Relaxed structures from a DFT study of interstitial Be at the Ga core of the 90° Shockley partial in GaSb (F-43m)

They can include metastable forms and reference structures, such as a clean host or a free molecule. Learned potentials proposed many of the starting structures, and made any amorphous part.

The defect in the dipole's cell (BeGa288Sb288), relaxed in r2SCAN:
577
Lattice="21.2393 -21.3152 0.0118 23.7565 21.3152 -0.032 0 0 17.3492" pbc="T T T"
Sb 22.116 -18.203 0.022
Ga 24.585 -17.297 0.027
Sb 16.966 -14.646 0.011
Sb 24.484 -14.643 0.017
Ga 19.472 -13.752 0.017
Ga 26.945 -13.703 0.017
Sb 11.874 -11.123 0.019
Sb 19.438 -11.089 0.011
Sb 26.919 -11.066 0.007
Ga 21.947 -10.206 0.01
Sb 29.43 -7.561 -0.001
Sb 21.98 -7.548 0.008
Ga 9.299 -6.659 0.017
Ga 16.974 -6.656 -0.002
Ga 24.486 -6.654 0.005
Ga 31.918 -6.687 0.016
Sb 9.2 -3.989 0.026
Sb 24.6 -4 0.007
Sb 31.948 -4.048 0.007
Ga 4.143 -3.107 0.022
Ga 19.651 -3.111 -0.004
Ga 27.106 -3.096 -0.006
Sb 19.994 -0.463 -0.006
Ga 22.517 0.458 -0.012
Sb 30.425 3.037 -0.015
Sb 38.341 3.047 -0.001
Sb 22.861 3.103 -0.001
Sb 8.261 3.159 0.002
Sb 15.563 3.307 -0.001
Ga 33.036 3.849 0.023
Ga 25.392 4.002 -0.001
Ga 40.831 4.009 -0.01
Ga 18.057 4.085 0.007
Sb 33.086 6.56 0.005
Sb 18.084 6.711 0.004
Sb 25.505 6.661 0
Ga 28.029 7.54 0.004
Ga 35.613 7.489 -0.014
Ga 13.143 7.594 -0.015
Ga 20.572 7.581 -0.003
Sb 13.128 10.215 -0.017
Sb 20.582 10.224 -0.003
Sb 28.062 10.205 -0.001
Ga 15.619 11.068 0.016
Ga 23.071 11.112 -0.008
Ga 30.581 11.079 0.006
Sb 15.587 13.698 0.041
Sb 23.026 13.765 -0.012
Sb 30.548 13.752 -0.006
Ga 18.059 14.588 -0.019
Ga 25.517 14.653 -0.011
Sb 25.408 17.31 -0.016
Ga 20.406 18.182 -0.015
Ga 34.451 -3.282 0.133
Sb 3.78 -0.448 0.117
Ga 1.245 0.457 0.055
Ga 8.492 0.501 0.083
Ga 14.879 0.771 0.138
Sb 34.921 -0.697 0.573
Ga 12.456 0.684 1.522
Sb 37.561 -0.643 1.897
Sb 13.232 -3.911 2.031
Ga 13.164 -6.605 2.102
Ga 37.996 -3.246 2.148
Ga 15.83 -3.032 2.116
Sb 31.01 -0.476 2.098
Sb 16.256 -0.374 2.125
Ga 18.807 0.464 2.145
Ga 26.216 0.458 2.141
Sb 11.871 3.228 2.1
Ga 14.32 4.168 2.145
Ga 9.412 7.607 2.122
Sb 21.657 17.287 2.15
Sb 18.383 -18.195 2.181
Ga 20.867 -17.29 2.191
Sb 20.746 -14.638 2.182
Sb 28.185 -14.602 2.169
Ga 15.645 -13.813 2.18
Ga 23.236 -13.749 2.184
Sb 15.645 -11.121 2.173
Sb 23.198 -11.096 2.176
Sb 30.63 -11.086 2.156
Ga 33.129 -10.266 2.165
Ga 10.616 -10.193 2.191
Ga 18.166 -10.216 2.182
Ga 25.686 -10.194 2.18
Sb 33.115 -7.648 2.164
Sb 10.624 -7.492 2.184
Sb 18.206 -7.539 2.183
Sb 25.713 -7.546 2.174
Ga 20.735 -6.662 2.178
Ga 28.21 -6.666 2.164
Sb 5.45 -3.973 2.198
Sb 20.853 -3.999 2.184
Sb 28.299 -4.014 2.162
Ga 23.382 -3.099 2.172
Ga 30.796 -3.135 2.18
Ga 7.955 -3.033 2.235
Sb 23.676 -0.447 2.177
Ga 42.534 0.472 2.156
Sb 34.267 2.977 2.248
Sb 4.591 3.105 2.183
Sb 19.163 3.106 2.177
Sb 26.626 3.1 2.168
Ga 36.917 3.833 2.155
Ga 21.665 4.006 2.173
Ga 29.203 3.96 2.163
Ga 7.015 4.081 2.157
Sb 36.874 6.548 2.151
Sb 29.289 6.634 2.17
Sb 21.77 6.662 2.168
Sb 14.356 6.777 2.176
Ga 31.839 7.479 2.186
Ga 16.859 7.573 2.174
Ga 24.272 7.561 2.168
Sb 16.86 10.201 2.178
Sb 24.308 10.22 2.165
Sb 31.863 10.179 2.171
Ga 19.338 11.096 2.168
Ga 26.813 11.112 2.165
Sb 19.294 13.739 2.163
Sb 26.787 13.776 2.162
Ga 21.768 14.637 2.159
Ga 29.294 14.674 2.167
Ga 24.123 18.193 2.152
Sb 23.792 20.853 2.172
Ga 35.594 -6.809 2.253
Sb 35.561 -4.187 2.323
Ga 5.077 0.463 2.266
Sb 7.676 -0.362 2.431
Ga 33.488 0.407 2.501
Sb 12.694 -0.429 3.954
Ga 12.043 -3.038 4.233
Sb 41.239 -0.464 4.247
Ga 38.66 0.434 4.18
Sb 16.964 -14.66 4.345
Ga 19.472 -13.764 4.349
Sb 19.442 -11.101 4.345
Sb 26.903 -11.113 4.346
Ga 14.389 -10.182 4.333
Ga 21.95 -10.215 4.346
Ga 29.386 -10.245 4.333
Sb 21.984 -7.557 4.341
Sb 29.379 -7.617 4.335
Sb 14.408 -7.485 4.31
Ga 31.878 -6.838 4.332
Ga 24.488 -6.657 4.341
Ga 16.945 -6.601 4.338
Sb 31.867 -4.227 4.323
Sb 39.209 -4.058 4.345
Sb 24.601 -4.003 4.336
Sb 17.029 -3.916 4.342
Ga 19.607 -3.083 4.343
Ga 27.11 -3.114 4.331
Sb 27.368 -0.459 4.326
Ga 29.87 0.422 4.276
Ga 1.243 0.461 4.347
Sb 15.449 3.135 4.296
Sb 22.865 3.103 4.341
Sb 38.312 3.081 4.31
Ga 17.948 3.998 4.338
Ga 25.396 4.006 4.333
Ga 40.832 3.993 4.309
Ga 10.648 4.144 4.321
Sb 18.048 6.644 4.337
Sb 25.515 6.67 4.334
Sb 10.659 6.762 4.278
Ga 20.538 7.542 4.336
Ga 35.623 7.486 4.331
Ga 13.134 7.621 4.347
Ga 28.04 7.558 4.33
Sb 13.123 10.237 4.343
Sb 20.566 10.193 4.333
Sb 28.086 10.231 4.33
Ga 23.054 11.095 4.334
Ga 30.609 11.129 4.329
Sb 23.013 13.75 4.329
Sb 30.613 13.82 4.326
Ga 18.055 14.612 4.337
Ga 25.502 14.641 4.328
Sb 25.386 17.296 4.323
Ga 20.407 18.2 4.309
Sb 22.122 -18.202 4.359
Ga 24.594 -17.298 4.366
Sb 24.476 -14.651 4.354
Ga 26.949 -13.754 4.355
Sb 11.878 -11.125 4.353
Ga 9.378 -6.527 4.361
Sb 9.389 -3.811 4.367
Ga 4.111 -3.118 4.357
Sb 3.756 -0.458 4.366
Sb 19.901 -0.431 4.382
Ga 15.174 0.477 4.374
Ga 22.467 0.458 4.353
Sb 30.425 3.048 4.359
Sb 8.196 3.237 4.351
Ga 33.052 3.874 4.429
Sb 33.086 6.574 4.386
Ga 15.629 11.039 4.357
Sb 15.609 13.659 4.382
Ga 34.288 -3.301 4.485
Ga 8.78 0.673 4.701
Sb 33.781 -0.706 4.953
Ga 11.049 0.666 5.714
Sb 31.175 -0.669 6.294
Sb 37.686 -0.495 6.421
Ga 42.462 0.448 6.448
Sb 11.835 3.135 6.42
Sb 18.353 -18.209 6.521
Ga 20.849 -17.31 6.527
Sb 20.734 -14.652 6.525
Sb 28.185 -14.605 6.537
Ga 15.697 -13.757 6.514
Ga 23.229 -13.766 6.527
Sb 15.671 -11.083 6.499
Sb 23.187 -11.109 6.52
Sb 30.632 -11.095 6.502
Ga 10.62 -10.188 6.521
Ga 18.187 -10.192 6.506
Ga 25.677 -10.215 6.515
Ga 33.12 -10.239 6.524
Sb 25.696 -7.568 6.514
Sb 33.107 -7.619 6.527
Sb 10.629 -7.488 6.524
Sb 18.22 -7.524 6.494
Ga 35.599 -6.804 6.549
Ga 20.747 -6.653 6.505
Ga 28.194 -6.713 6.514
Ga 13.161 -6.572 6.495
Sb 28.251 -4.069 6.51
Sb 5.423 -4.012 6.512
Sb 20.869 -3.995 6.497
Sb 13.211 -3.874 6.49
Ga 30.742 -3.267 6.48
Ga 37.951 -3.157 6.493
Ga 7.91 -3.058 6.518
Ga 23.399 -3.097 6.505
Ga 15.804 -3.011 6.547
Sb 23.713 -0.448 6.503
Ga 26.234 0.469 6.506
Sb 4.587 3.116 6.526
Sb 19.133 3.094 6.512
Sb 26.617 3.112 6.508
Ga 14.309 4.037 6.482
Ga 21.646 3.993 6.505
Ga 29.174 3.993 6.5
Ga 37.031 3.969 6.519
Ga 7.024 4.079 6.545
Sb 36.947 6.642 6.498
Sb 14.335 6.678 6.495
Sb 21.763 6.652 6.505
Sb 29.28 6.66 6.505
Ga 16.832 7.527 6.505
Ga 24.269 7.547 6.503
Ga 31.817 7.534 6.522
Ga 9.421 7.59 6.471
Sb 16.855 10.159 6.515
Sb 24.303 10.206 6.501
Sb 31.856 10.216 6.506
Ga 19.331 11.075 6.5
Ga 26.809 11.092 6.5
Sb 19.296 13.721 6.495
Sb 26.773 13.754 6.494
Ga 21.763 14.648 6.493
Ga 29.277 14.642 6.491
Sb 21.653 17.305 6.487
Ga 24.123 18.208 6.49
Sb 23.787 20.869 6.478
Sb 35.562 -4.182 6.593
Sb 7.332 -0.439 6.614
Ga 4.855 0.457 6.566
Ga 18.674 0.456 6.58
Sb 34.511 3.047 6.589
Sb 16.071 -0.35 6.716
Ga 35.23 0.464 6.799
Sb 11.061 -0.431 8.203
Sb 14.442 -7.522 8.642
Ga 11.699 -3.024 8.556
Sb 27.535 -0.456 8.607
Ga 30.133 0.438 8.599
Ga 38.815 0.382 8.645
Sb 30.474 3.085 8.639
Ga 10.677 4.097 8.595
Sb 10.656 6.718 8.632
Sb 22.118 -18.206 8.7
Ga 24.592 -17.304 8.705
Sb 16.965 -14.651 8.69
Sb 24.487 -14.65 8.697
Ga 19.47 -13.751 8.692
Ga 26.952 -13.717 8.696
Sb 11.88 -11.11 8.694
Sb 19.437 -11.084 8.684
Sb 26.918 -11.078 8.689
Ga 14.4 -10.204 8.671
Ga 21.947 -10.202 8.686
Ga 29.415 -10.226 8.684
Sb 29.425 -7.581 8.686
Sb 21.981 -7.541 8.682
Ga 31.911 -6.706 8.694
Ga 9.297 -6.641 8.692
Ga 16.978 -6.647 8.673
Ga 24.491 -6.649 8.683
Sb 31.948 -4.068 8.685
Sb 39.197 -4.072 8.65
Sb 9.204 -3.974 8.695
Sb 17.101 -3.983 8.663
Sb 24.61 -3.989 8.68
Ga 4.141 -3.108 8.694
Ga 19.656 -3.106 8.676
Ga 27.127 -3.097 8.682
Sb 20.017 -0.46 8.669
Sb 41.342 -0.467 8.655
Ga 8.598 0.434 8.749
Ga 1.231 0.452 8.712
Ga 22.541 0.454 8.676
Sb 38.332 3.037 8.677
Sb 8.267 3.108 8.675
Sb 22.864 3.102 8.676
Sb 15.53 3.243 8.677
Ga 33.075 3.911 8.705
Ga 25.393 4.002 8.68
Ga 40.824 3.999 8.67
Ga 18.01 4.067 8.678
Sb 33.095 6.602 8.674
Sb 18.075 6.695 8.679
Sb 25.507 6.661 8.676
Ga 28.032 7.536 8.681
Ga 35.629 7.506 8.668
Ga 13.134 7.583 8.658
Ga 20.56 7.576 8.672
Sb 13.123 10.206 8.668
Sb 20.577 10.22 8.673
Sb 28.064 10.202 8.674
Ga 15.622 11.031 8.677
Ga 23.065 11.112 8.667
Ga 30.58 11.084 8.682
Sb 15.6 13.652 8.693
Sb 23.022 13.766 8.662
Sb 30.55 13.755 8.668
Ga 18.051 14.602 8.654
Ga 25.513 14.654 8.662
Sb 25.405 17.311 8.657
Ga 20.399 18.19 8.657
Ga 34.448 -3.284 8.797
Sb 3.771 -0.451 8.774
Ga 14.952 0.684 8.985
Sb 34.897 -0.693 9.147
Ga 12.67 0.65 9.982
Sb 13.223 -3.869 10.676
Sb 37.497 -0.641 10.72
Sb 11.916 3.132 10.708
Sb 15.648 -11.117 10.847
Ga 33.114 -10.256 10.844
Ga 28.217 -6.656 10.848
Ga 13.166 -6.564 10.772
Ga 37.974 -3.245 10.835
Ga 15.851 -3.046 10.81
Sb 23.76 -0.445 10.842
Ga 26.335 0.446 10.824
Ga 42.526 0.464 10.818
Sb 19.164 3.107 10.843
Sb 26.65 3.099 10.836
Ga 36.921 3.829 10.838
Ga 21.662 4.009 10.844
Ga 7.038 4.057 10.814
Ga 14.31 4.171 10.808
Sb 36.88 6.546 10.831
Sb 29.301 6.627 10.84
Sb 21.772 6.663 10.839
Sb 14.363 6.775 10.844
Ga 9.438 7.548 10.823
Ga 16.861 7.578 10.846
Ga 24.273 7.562 10.842
Sb 24.308 10.221 10.838
Sb 31.867 10.187 10.846
Ga 19.335 11.103 10.84
Ga 26.813 11.11 10.839
Sb 19.288 13.746 10.836
Sb 26.784 13.774 10.835
Ga 21.764 14.641 10.831
Ga 29.291 14.67 10.84
Sb 21.651 17.29 10.822
Ga 24.118 18.193 10.822
Sb 23.786 20.852 10.831
Sb 18.377 -18.201 10.86
Ga 20.861 -17.291 10.864
Sb 20.745 -14.637 10.857
Sb 28.196 -14.622 10.852
Ga 15.646 -13.81 10.858
Ga 23.235 -13.747 10.857
Sb 23.199 -11.092 10.852
Sb 30.637 -11.129 10.852
Ga 10.621 -10.182 10.868
Ga 18.169 -10.21 10.857
Ga 25.688 -10.189 10.856
Sb 33.099 -7.636 10.856
Sb 10.631 -7.479 10.854
Sb 18.21 -7.534 10.859
Sb 25.72 -7.54 10.851
Ga 35.601 -6.869 10.886
Ga 20.741 -6.656 10.855
Sb 35.574 -4.27 10.944
Sb 5.446 -3.979 10.871
Sb 20.87 -3.993 10.858
Sb 28.319 -4.004 10.851
Ga 23.405 -3.091 10.854
Ga 30.824 -3.138 10.867
Ga 7.952 -3.047 10.905
Sb 31.078 -0.484 10.871
Sb 16.415 -0.429 10.877
Ga 5.063 0.457 10.929
Ga 18.907 0.455 10.861
Sb 34.27 2.999 10.904
Sb 4.602 3.101 10.866
Ga 29.225 3.947 10.852
Ga 31.846 7.489 10.868
Sb 16.86 10.203 10.856
Sb 7.654 -0.381 11.069
Ga 33.537 0.423 11.078
Sb 12.692 -0.4 12.518
Ga 12.059 -2.996 12.897
Ga 38.743 0.4 12.89
Sb 15.459 3.124 12.946
Ga 10.711 4.002 12.922
Sb 22.123 -18.198 13.031
Ga 24.593 -17.29 13.035
Sb 16.964 -14.664 13.02
Sb 24.481 -14.641 13.027
Ga 19.469 -13.762 13.024
Ga 26.955 -13.739 13.021
Sb 11.88 -11.126 13.027
Sb 19.443 -11.099 13.019
Sb 26.919 -11.093 13.019
Ga 14.387 -10.177 13.005
Ga 21.951 -10.21 13.02
Ga 29.404 -10.213 13.006
Sb 21.992 -7.551 13.017
Sb 29.416 -7.575 13.015
Sb 14.409 -7.479 12.975
Ga 31.902 -6.717 13.021
Ga 16.952 -6.614 13.025
Ga 24.497 -6.646 13.019
Ga 9.381 -6.523 13.032
Sb 39.209 -4.051 13.024
Sb 24.626 -3.993 13.016
Sb 17.045 -3.937 13.027
Sb 9.402 -3.805 13.034
Ga 4.108 -3.124 13.028
Ga 19.623 -3.089 13.02
Ga 27.139 -3.095 13.03
Sb 34.918 -0.694 12.988
Sb 3.748 -0.464 13.029
Sb 27.477 -0.453 13.031
Sb 41.311 -0.458 12.958
Ga 1.239 0.462 13.01
Ga 15.171 0.454 13.016
Ga 22.542 0.457 13.027
Sb 30.44 3.04 13.047
Sb 22.88 3.107 13.006
Sb 38.307 3.05 12.996
Sb 8.211 3.225 13.046
Ga 17.951 4.004 13.001
Ga 25.413 4.002 13.006
Ga 40.812 3.987 12.987
Sb 10.698 6.661 12.986
Sb 18.051 6.653 13.01
Sb 25.523 6.667 13.003
Ga 20.542 7.546 13.006
Ga 35.625 7.483 13.009
Ga 13.137 7.63 13.003
Ga 28.049 7.553 13.002
Sb 13.118 10.245 13.014
Sb 20.565 10.196 13.003
Sb 28.089 10.228 13.001
Ga 15.626 11.05 13.033
Ga 23.054 11.096 13.006
Ga 30.613 11.128 13.007
Sb 23.011 13.751 13.001
Sb 30.615 13.82 13
Ga 18.052 14.621 13.01
Ga 25.5 14.639 13
Sb 25.382 17.294 12.995
Ga 20.412 18.205 12.987
Sb 31.92 -4.09 13.054
Ga 34.39 -3.253 13.078
Sb 19.992 -0.443 13.073
Ga 33.047 3.868 13.101
Sb 33.092 6.571 13.06
Sb 15.602 13.67 13.056
Ga 30.032 0.381 13.156
Ga 8.655 0.65 13.366
Ga 10.997 0.597 14.276
Sb 13.218 -3.883 15.144
Sb 37.701 -0.481 15.135
Ga 42.533 0.455 15.131
Ga 14.408 4.119 15.13
Ga 9.432 7.583 15.128
Sb 18.356 -18.208 15.193
Ga 20.847 -17.303 15.199
Sb 20.738 -14.646 15.197
Sb 28.186 -14.587 15.206
Ga 15.682 -13.771 15.185
Ga 23.23 -13.754 15.198
Sb 15.665 -11.094 15.169
Sb 23.195 -11.097 15.192
Sb 30.641 -11.096 15.165
Ga 10.62 -10.194 15.195
Ga 18.183 -10.206 15.184
Ga 25.685 -10.193 15.184
Ga 33.121 -10.217 15.192
Sb 33.113 -7.593 15.197
Sb 10.63 -7.493 15.195
Sb 18.223 -7.539 15.176
Sb 25.72 -7.543 15.187
Ga 35.602 -6.765 15.23
Ga 20.748 -6.661 15.181
Ga 28.217 -6.655 15.184
Ga 13.164 -6.584 15.165
Sb 5.418 -4.017 15.187
Sb 20.874 -4.003 15.174
Sb 28.323 -4.011 15.196
Ga 7.916 -3.087 15.185
Ga 23.404 -3.1 15.179
Ga 37.976 -3.132 15.181
Ga 15.807 -3.025 15.222
Ga 30.787 -3.031 15.197
Sb 23.732 -0.452 15.186
Sb 31.476 -0.496 15.189
Ga 4.82 0.463 15.237
Ga 18.722 0.473 15.233
Ga 26.248 0.462 15.173
Sb 4.585 3.124 15.197
Sb 11.956 3.081 15.213
Sb 19.146 3.109 15.175
Sb 26.625 3.108 15.183
Ga 36.995 3.926 15.187
Ga 21.661 3.998 15.171
Ga 29.185 3.994 15.186
Ga 7.018 4.101 15.217
Sb 36.933 6.611 15.176
Sb 14.355 6.737 15.158
Sb 21.768 6.657 15.175
Sb 29.281 6.659 15.182
Ga 24.275 7.547 15.173
Ga 31.822 7.52 15.201
Ga 16.856 7.561 15.18
Sb 16.858 10.192 15.199
Sb 24.305 10.206 15.172
Sb 31.858 10.206 15.183
Ga 19.34 11.083 15.172
Ga 26.811 11.09 15.171
Sb 19.3 13.723 15.165
Sb 26.773 13.752 15.166
Ga 21.767 14.648 15.169
Ga 29.277 14.637 15.163
Sb 21.658 17.301 15.161
Ga 24.127 18.206 15.166
Sb 23.833 20.871 15.166
Sb 35.574 -4.144 15.255
Sb 7.293 -0.467 15.31
Sb 16.11 -0.355 15.331
Sb 34.47 2.986 15.255
Ga 35.085 0.356 15.401
Be 12.715 1.037 16.48
Sb 10.943 -0.546 16.903
Ga 29.989 0.382 17.163
Ga 14.395 -10.22 17.342
Ga 29.413 -10.203 17.335
Sb 14.44 -7.536 17.313
Sb 39.209 -4.093 17.321
Sb 17.096 -3.988 17.339
Ga 11.737 -3.138 17.257
Sb 27.436 -0.454 17.333
Sb 41.409 -0.469 17.327
Ga 38.926 0.425 17.253
Ga 10.68 4.13 17.302
Sb 10.658 6.748 17.303
